{"formula": "gas-phase dissociative electron attachment e⁻ + InH2(OEt) → InH(OEt)⁻ + H", "xc": "r²SCAN-D4//ωB97X-D3(BJ)", "remark": "not checked against measurements", "thermodynamic threshold energy at 0 K [eV]": 1.04}
{"formula": "capture of a free electron by vapor-phase RuF2(CO) with dissociation to RuF2⁻ + CO", "xc": "PBE0-D3(BJ)//ωB97X-D3(BJ)", "remark": "not checked against measurements", "thermodynamic threshold energy at 0 K [eV]": -0.61}
{"formula": "electron ionization of gaseous YCl2(NCO) with neutral loss of YCl2 to leave NCO⁺ and 2 free electrons", "xc": "PBE0-D3(BJ)//ωB97X-D3(BJ)", "remark": "not checked against measurements", "thermodynamic threshold energy at 0 K [eV]": 16.96}
{"formula": "gas-phase dissociative ionization e⁻ + AsH2(OSiMe3) → AsH(OSiMe3) + H⁺ + 2 e⁻", "xc": "B2GP-PLYP-D3(BJ)//ωB97X-D3(BJ)", "remark": "not checked against measurements", "thermodynamic threshold energy at 0 K [eV]": 16.41}
{"formula": "gas-phase ion-pair formation e⁻ + TiMeCl2 → TiMeCl⁺ + Cl⁻ + e⁻", "xc": "r²SCAN-D4//ωB97X-D3(BJ)", "remark": "not checked against measurements", "thermodynamic threshold energy at 0 K [eV]": 8.61}
{"formula": "gas-phase dissociative electron attachment e⁻ + BMe2I → BMeI + CH3⁻", "xc": "r²SCAN-D4//ωB97X-D3(BJ)", "remark": "not checked against measurements", "thermodynamic threshold energy at 0 K [eV]": 4.22}
{"formula": "dissociation of an isolated WF2Cl molecule into WF2 and Cl⁻ upon capture of a free electron", "xc": "B2GP-PLYP-D3(BJ)//ωB97X-D3(BJ)", "remark": "not checked against measurements; a ground state's spin is unsure", "thermodynamic threshold energy at 0 K [eV]": 0.42}
{"formula": "dissociative electron attachment to gas-phase PdCl yielding Cl⁻ and Pd", "xc": "B2GP-PLYP-D3(BJ)//ωB97X-D3(BJ)", "remark": "not checked against measurements", "thermodynamic threshold energy at 0 K [eV]": -0.75}
{"formula": "gas-phase dissociative electron attachment e⁻ + MoMeCl2 → MoCl2 + CH3⁻", "xc": "ωB97M-V//ωB97X-D3(BJ)", "remark": "not checked against measurements", "thermodynamic threshold energy at 0 K [eV]": 2.41}
{"formula": "electron-induced heterolytic cleavage ClO2 → ClO⁺ + O⁻ in the gas phase", "xc": "ωB97M-V//ωB97X-D3(BJ)", "remark": "not checked against measurements", "thermodynamic threshold energy at 0 K [eV]": 11.77}
{"formula": "the gas-phase dissociative ionization e⁻ + TeI4 → TeI3⁺ + I + 2 e⁻", "xc": "PBE0-D3(BJ)//ωB97X-D3(BJ)", "remark": "not checked against measurements", "thermodynamic threshold energy at 0 K [eV]": 8.49}
{"formula": "gas-phase ion-pair formation e⁻ + InH(OtBu) → In(OtBu)⁺ + H⁻ + e⁻", "xc": "PBE0-D3(BJ)//ωB97X-D3(BJ)", "remark": "not checked against measurements", "thermodynamic threshold energy at 0 K [eV]": 8.31}